First-principles data

compound; space group; case; theory; theoretical smallest direct gap [eV]
MoSTe; P6_3mc, #186; -; HSEsol; 1.847
CdZn3S2Se2; P3m1, #156; -3.6% equibiaxial strain in (0001), other strain components zero; HSE06@PBE; 1.604